At the HSE06+D3(BJ) level, ZrHf₃S₂Se₆ (P3m1) shows a computed widest gap near the Fermi level of 0.963 eV and a computed gap between filled and empty levels of 0.963 eV.
At the MS0 level, the (11-20) surface plane of InHfSe₂ (R3m) (thickness t = 5.4 Å) shows a work function of 4.11 eV.
At the DFT (r2SCAN) level, the point defect Mn_Ni in double perovskite WNiCa₂O₆ (1 of 4 replaced) shows a substitution energy of -1.56 eV.
At the SevenNet-l3i5+D3(BJ) (machine-learned potential) level, ordered CdS₀.₆Te₀.₄ (Imm2) shows a volume of 28.6 Å³ per atom.
According to DFT (r2SCAN), Fe substituting for Co in Ta4RhCo (P4/mcc) (1 in 4) has a substitution energy of 0.62 eV.
At the PET-MAD-S 1.6 (machine-learned potential) level, the neutral point defect Snᵢ in Sn₄Ni₃PdSr₂ (P-4m2) (30-atom host supercell, chemical potentials taken from the elemental phases) shows a defect formation energy of 1.76 eV.
According to DFT (r2SCAN), the (11-20) surface plane of GaSc₄C₂Sb (P-6m2) (thickness t = 6.6 Å) has a surface energy of 1.33 J/m².
According to vdW-DF2, the (0001) surface plane of Bi₂Ti₆N (P-3m1) (thickness t = 9.6 Å) has a work function of 4.20 eV.
According to PET-OMAD-S (machine-learned potential), Y₂La₄Sb₃P (Amm2) has a shear modulus (Hill average) of 28.26 GPa, a Young's modulus (Hill average) of 72.90 GPa, a highest zone-centre vibration of the computed cell of 215.8 cm⁻¹, an energy of mixing from La2YSb2 and La2YP2 in the P4/mbm structure of 9.890 meV/atom, a Poisson's ratio (Hill average) of 0.290 and a longitudinal speed of sound in a polycrystal of 3.844 km/s.
According to DFT-PBEsol, WHfSi₂C₄ (P3m1) has a density of states within about 0.4 eV of the Fermi level of 0.278 states/eV per atom.
According to PET-OMAD-S (machine-learned potential), SrAgCu (P-6m2) (remark: without LO-TO splitting) has a top optical phonon of 171 cm⁻¹.
At the rVV10 level, a neutral S vacancy (site 2 of 8) in Zr2WMoS8 (Pm) (24-atom cell, from the pure elements) shows a defect formation energy of 2.47 eV.